| Formula | Method | Result |
|---|---|---|
| perovskite praseodymium scandate (001) on top of tetragonal copper indium diselenide (110) | r2SCAN+rVV10 | work of separation 1.20 J/m²; shortest distance across 1.93 Å; interface dipole -0.904 eV |
| interface between silver(111) and antifluorite-structured lithium oxide (111) | r2SCAN+rVV10 | spacing 2.60 Å |